diamond cubic Si, Ru interstitial defect, charge 0, spin 1, about Td symmetry, nucleus: Ru with 10 Si at 2.43 to 2.74 Å, part of the defect and with the most spin; PBEsol on HSE06 geometries (remark: transition-metal guests' couplings missed their lab check; the orbital term is left out, and may be large); isotropic hyperfine coupling constant a_iso for ruthenium-101: 22.1 MHz; ¹⁰¹Ru uniaxial hyperfine parameter (A∥ − A_iso)/2: 0.00 MHz
monoclinic HfO₂ (P2₁/c), Ru incorporated on the Hf sublattice, charge 0, spin 1, about C1 symmetry, nucleus: Ru with 6 O at 1.92 to 2.19 Å, part of the defect and with the most spin; HSE06 hybrid DFT (remark: transition-metal guests' couplings missed their lab check; the orbital term is left out, and may be large); isotropic hyperfine coupling constant a_iso for ruthenium-101: 73.3 MHz; ¹⁰¹Ru uniaxial hyperfine parameter (A∥ − A_iso)/2: 19.8 MHz